{"formula": "gas-phase ligand exchange Ti(N(CH3)2)2Cl2 + SiH2Cl2 → Ti(N(CH3)2)Cl3 + SiH2ClN(CH3)2", "xc": "transition-state theory with Eckart tunneling on r2SCAN-D4//ωB97X-D3(BJ)", "remark": "not checked against measurements; a lower saddle may exist", "log10 of the rate constant in cm³ molecule⁻¹ s⁻¹ (100 °C, high-pressure limit)": -20.8, "log10 of the rate constant in cm³ molecule⁻¹ s⁻¹ (200 °C, high-pressure limit)": -20.0, "log10 of the rate constant in cm³ molecule⁻¹ s⁻¹ (300 °C, high-pressure limit)": -19.4, "log10 of the rate constant in cm³ molecule⁻¹ s⁻¹ (400 °C, high-pressure limit)": -19.0}
{"formula": "zinc-blende GeSi", "case": "Au(i), ordered model, charge +1", "xc": "PBEsol", "remark": "rough, as an atom is too loosely held to be harmonic", "on-site force constant of Au (softest direction) [eV/Å²]": 1.2, "on-site force constant of Au (intermediate direction) [eV/Å²]": 10.3, "on-site force constant of Au (stiffest direction) [eV/Å²]": 10.3}
{"formula": "β-Si3N4(0001) with NH2 and NH coverages of 6.0 and 6.0 nm⁻²", "case": "band of the twist of NH2 bonded to Hf and Si (mixed with the wag of NH2 bonded to Hf and Si; the higher in wavenumber of 2 such; one mode per cell) at the reacting site before the step N-HfCl2(NH2)* + NH3 → N-HfCl(NH2)2* + HCl (earlier: HfCl4 binds at N-H and loses Cl as HCl, then NH3 replaces the grafted group's Cl with NH2, releasing HCl), 1.5 nm² cell", "xc": "PBEsol", "remark": "not checked against measurements; rough, from few k-points", "infrared intensity (per cell, summed over both in-plane directions) [km/mol]": 240}
{"formula": "α-cristobalite SiO2(101) with a single-silanol density of 4.9 nm⁻²", "case": "band of the bend of OH bonded to Si (the highest in wavenumber of 6 such; one mode per cell) at the reacting site before the step Si-O-H* + HfCl4 → Si-O-HfCl3* + HCl (earlier: SiCl4 binds at O-H and loses Cl as HCl, then H2O replaces the grafted group's Cl with OH, releasing HCl (three times)), 1.6 nm² cell", "xc": "PBEsol", "remark": "not checked against measurements", "infrared intensity (per cell, field normal to the surface) [km/mol]": 6.9}
{"formula": "hydrogen-covered AlN(0001)", "case": "reaction B(C2H5)3(g) + H* → B(C2H5)2* + C2H6(g) (exchange with a surface group; the molecule's C atom bonds to the surface group's H atom, and the rest of the molecule stays on the surface) at a surface Al atom, H on three top atoms in four, 1.00 nm² cell", "xc": "RPBE//r2SCAN+rVV10", "remark": "not checked against measurements", "adsorption energy before reaction (negative if bound) [eV]": 0.41, "reaction energy (from the separated reactants to the separated products) [eV]": 0.24, "reaction energy (from the separated reactants to the adsorbed products, before desorption) [eV]": 0.35, "desorption energy of the gaseous product [eV]": -0.11}
{"formula": "gallium zinc oxide (amorphous, 1 Ga per 1 Zn)", "case": "O atom (bonded to 1 Ga and 2 Zn at 1.85 to 1.92 Å), defect-free, quenched sample 6", "xc": "LAK on r2SCAN geometries", "remark": "such values missed their lab check; a learned potential made the glass", "quadrupole coupling C_Q of ¹⁷O [MHz]": 4.83}
{"formula": "wurtzite GaN", "sg": "P63mc", "case": "P on N's site next to a vacancy of N, charge +3, Cs symmetry, local vibrational mode: the 3rd highest of 3, in a phonon gap", "xc": "PBEsol at r2SCAN's lattice", "remark": "its lab check passed, but had no case like this", "harmonic wavenumber [cm-1]": 411}
{"formula": "a single Ni adatom at a B step (with a triangular microfacet) of Ag(111)", "xc": "transition-state theory on PBEsol with r2SCAN+rVV10's prefactor", "remark": "the same calculation in r2SCAN+rVV10 missed its lab check on barriers; the prefactor is assumed, and may be tenfold off; only a scale, as the barrier is under 3 kT", "rate per path of descending the step by exchange (25 °C) [s⁻¹]": 1.1e+11, "rate per path of descending the step by exchange (100 °C) [s⁻¹]": 2e+11, "rate per path of descending the step by exchange (250 °C) [s⁻¹]": 4e+11, "rate per path of descending the step by exchange (400 °C) [s⁻¹]": 5.7e+11}
{"formula": "gas-phase ligand exchange between SiHCl3 and In(CH3)3 to form SiHCl2CH3 and In(CH3)2Cl", "xc": "ωB97M-V//ωB97X-D3(BJ)", "remark": "not checked against measurements", "reaction enthalpy at 298 K [kJ/mol]": -82.7, "Gibbs energy of reaction at 100 °C and 1 bar [kJ/mol]": -82.4, "Gibbs energy of reaction at 200 °C and 1 bar [kJ/mol]": -82.6, "Gibbs energy of reaction at 300 °C and 1 bar [kJ/mol]": -82.9, "Gibbs energy of reaction at 400 °C and 1 bar [kJ/mol]": -83.1}
{"formula": "β-gallium oxide", "sg": "C2/m", "case": "(C(O)–H(i)) defect complex, on the O site with 3 Ga neighbours at a mean 1.91 Å, net spin 1 μB at charge +2 and 0 μB at charge +1, in a metastable form at charge +1", "xc": "DD-r2SCAN + one-dimensional multiphonon theory with HSE06 coupling", "remark": "it has rearranged away from the named sites; one charge is never the lowest (negative U); other routes probably dominate; such values missed their lab check badly, and real capture can be far faster", "direct multiphonon capture cross-section at 300 K (electron capture at charge +2) [cm²]": 1.7e-15}
{"formula": "amorphous phase of In-Ga-Zn-O with 5:1:3 cation stoichiometry", "case": "In atom (with a share of the trapped electrons; neighbours O at 2.17, 2.20, 2.34, 2.41 and 2.56 Å; nearest metal In at 3.03 Å; 1.94 Å from the defect) at an O vacancy (charge 0; the missing O was bonded to 2 In, 1 Ga and 1 Zn; nearest metals In at 1.7 Å, In at 1.9 Å, Zn at 2.6 Å, Ga at 3.2 Å and Ga at 3.3 Å)", "xc": "LAK on r2SCAN geometries", "remark": "such values missed their lab check, which had only other elements; a learned potential made the glass", "quadrupole coupling C_Q of ¹¹⁵In [MHz]": -204, "field-gradient asymmetry η": 0.63}
{"formula": "bare CoSi2(111), ending in a Si-Co-Si trilayer", "case": "ordered monolayer of the amine C18H39N (R-NH2 → RNH2*, R = octadecyl), 5.47 molecules per nm², 2 per cell", "xc": "rev-vdW-DF2", "remark": "this kind of calculation missed its lab check; such changes were mostly too negative; not every molecule is bonded to the surface", "change in work function on coating [eV]": -2.94}